Compound, Space group, Case, Theory, Remark, Result
W₂N, "I4₁/amd, No. 141", r2SCAN-relaxed structure, LAK + Boltzmann transport with a constant mean free path, the same calculation in r2SCAN missed its lab check; the lattice has imaginary phonons at 295 K in one or more functionals, 1/(e·abs(mean R_H)) at 295 K 3.28 ×10²² cm⁻³; μ_H/λ at 295 K (mean free path λ in nm) 2.12 cm²/(V s)
MgF2(110), -, "reaction Mg* + 2 F* + CH3OH(g) → Mg vacancy + MgF(OCH3)(g) + HF(g) at a top Mg atom (originally bonded to 5 F), 1.58 nm² cell", rev-vdW-DF2//r2SCAN+rVV10, r2SCAN+rVV10 missed its lab check on which materials etch, ΔE_rxn per atom removed (overall reaction) 6.09 eV
vapor-phase elimination of atomic N from ICN to give CI, -, parent molecule: cyanogen iodide, ωB97M-V//ωB97X-D3(BJ), not checked against measurements, ΔE_diss(0 K) 8.39 eV
monoclinic Ga₂O₃, -, "vacancy–nitrogen defect pair (V_Ga–N_O), -1 charge state, total spin 1/2, 4-coordinate Ga site (average Ga–O distance 1.84 Å) and 3-coordinate O site (average O–Ga distance 1.87 Å), approximate point group C1", DFT-HSE06, this charge is never the stable one, spin population summed over all Ga atoms 0.02 electrons; spin population summed over all N atoms 0.67 electrons; spin population summed over all O atoms 0.31 electrons
a free-standing (110) film of 2 cation layers cut from tetragonal (P42/nmc) Hf0.5Zr0.5O2, -, "indexed on a 3.6 × 3.6 × 5.2 Å cell, Hf and Zr in alternate planes, bare, held to its symmetry", r2SCAN+rVV10, this method missed its lab check; keeps its phase only while its symmetry is held, "cation interlayer relaxation Δd_1,2 vs. bulk (counted from the surface inward, top and bottom averaged) 2.0 %"
gallium-doped tetragonal ZrO₂ (space group P42/nmc) with Ga on 6.25% of its cation sites and compensating vacancies on 1.56% of its O sites, -, "film constrained in plane to the (111) net of the polar phase, biaxially strained by +3%, own lowest-energy orientation, alloy modeled by one Zr₃₀Ga₂O₆₃ SQS", DFT-r2SCAN, "not checked against measurements; the tetragonal cell is distorted, and is tetragonal only on average", "min(a_pc, b_pc, c_pc) 5.129 Å; median of the three pseudocubic lattice parameters 5.142 Å; longest pseudocubic lattice parameter 5.282 Å"
gaseous CF3COF, -, name: trifluoroacetyl fluoride, ωB97X-D3(BJ), -, C-F bond length (min.) 1.325 Å; length of the longest C–F bond 1.336 Å; distance between the C atoms 1.547 Å; C–O bond length 1.174 Å
hydroxylated (1̄11)-oriented monoclinic HfO₂ surface with 2.3 × 10¹⁴ terminal and 2.3 × 10¹⁴ bridging OH per cm², -, "band of the antisymmetric C-H stretch of CH2 bonded to C and Zn (one mode per cell) at the reacting site after the step O-H* + ZnEt2 → O-ZnEt* + C2H6, A_cell = 1.3 nm²", rev-vdW-DF2, not checked against measurements; the product may have lower forms, I_IR per cell (E ⊥ surface) 0.1 km/mol
amorphous In-Ga-Zn-O (In:Ga:Zn = 2:2:1), -, "Ga atom (with a share of the trapped electrons; neighbours O at 1.83, 1.93 and 2.08 Å; nearest metal In at 2.61 Å; 4.43 Å from the defect) at interstitial H (charge -1; as a hydroxyl; nearest metals Ga at 2.3 Å, In at 2.6 Å, In at 2.7 Å, Ga at 2.7 Å and In at 2.9 Å)", DFT-r2SCAN, "such values missed their lab check; a learned potential made the glass; the structure isn't a minimum in HSE06; metals trap two of the electrons, and in HSE06 such forms are almost never as stable as charge +1; the sign means little, as η is near 1", C_Q (e²qQ/h) of ⁷¹Ga 31.6 MHz; electric field gradient asymmetry parameter 0.92
amorphous oxide of Ga and Zn in the atomic ratio 5:1, -, "Ga atom (neighbours O at 1.80, 1.85 and 1.89 Å; nearest metal Ga at 2.59 Å; 1.95 Å from the defect) with the most spin in its sphere at an O vacancy holding one H (charge 0; as H on metal; the missing O was bonded to 3 Ga; nearest metals Ga at 1.9 Å, Ga at 1.9 Å, Ga at 2.0 Å, Ga at 3.6 Å and Zn at 3.7 Å)", HSE06 on r2SCAN geometries, not checked against measurements; a learned potential made the glass; this method's Ga and In couplings were 30 to 70% too small in two measured radicals; the isotropic part lacks core polarization; this form is never the stable one in HSE06, isotropic hyperfine parameter for ⁶⁹Ga 1260 MHz; principal value of A(⁶⁹Ga) with the smallest magnitude 1201 MHz; intermediate-magnitude principal component of the gallium-69 hyperfine interaction 1204 MHz; largest-magnitude principal component of the gallium-69 hyperfine interaction 1374 MHz
bare Pt(111) surface, -, "one impact of a neutral 4 eV Xe atom, incident axis tilted 45° from the surface normal, two top-layer Pt atoms 0.94 and 1.90 Å off axis, slab T = 0 K", r2SCAN molecular dynamics, "the total energy wasn't well conserved; the error in the total energy is over a tenth of the energy lost; one trajectory, not a mean", "final KE of the retained atoms (t = 497 fs) 0.44 eV; change in potential energy ΔU at the end of the trajectory, t = 497 fs 0.55 eV; final energy loss to the surrounding solid through damping after 497 fs 0.39 eV"
pristine Co(0001), -, "ordered monolayer of the phosphonic acid C2H7O3P (R-PO(OH)2 → RPO3H* + ½ H2, R = ethyl), surface density 3.17 molecules per nm², 1 in each cell", optB88-vdW on rev-vdW-DF2 geometries, this kind of calculation missed its lab check; such changes were mostly too negative; noisy by about 0.05 eV, Φ_coated − Φ_uncoated -1.50 eV
A-type La₂O₃, -, "interstitial antimony (Sbᵢ) diffusion, path: the lowest for long-range travel within one plane, charge -1", DFT-PBEsol, not checked against measurements, "migration barrier E_m 0.20 eV; activation volume for migration (positive when the barrier increases with pressure) 8.3 Å³; biaxial strain sensitivity of the activation energy for migration, (001) plane, tension positive 19 meV/%; smallest signed change in migration barrier per unit tensile strain over all orientations, uniaxial stress along [100] -8 meV/%; maximum strain derivative of the migration barrier over orientations, uniaxial stress along [100] (tensile strain positive) 15 meV/%"
"rearranged form of amorphous Al2O3 with OH, after adsorbing 3.6 HCl per nm²", -, "removal of one surface atom as AlCl3(g), 1.11 nm² cell", r2SCAN+rVV10, "not checked against measurements; a rebuilt layer, which a real surface needn't reach; an upper bound; one patch of a glass that a learned potential made", "energy required for removal at the least strongly held site found, any ligands being taken from the surface 3.48 eV"
single Cu adatom on Cu(110) under 3% biaxial compressive strain, -, -, RPBE, the same calculation in r2SCAN+rVV10 missed its lab check on metal adatoms, "adatom adsorption energy E_ads (gas-phase atom as zero, negative if bound) -2.746 eV"
InGaZnO₄ in a low-density amorphous state at 4.75 g/cm³, -, "Ga atom (bonded to 4 O; 3.29 Å from the defect) at interstitial H (charge -1; as H on metal; nearest metals Ga at 1.6 Å, Zn at 2.4 Å, Ga at 3.3 Å, Zn at 3.4 Å and Zn at 3.5 Å)", LAK on r2SCAN geometries, such values missed their lab check; a learned potential made the glass; usually not the lowest form at this charge, C_Q (e²qQ/h) of ⁷¹Ga -18.2 MHz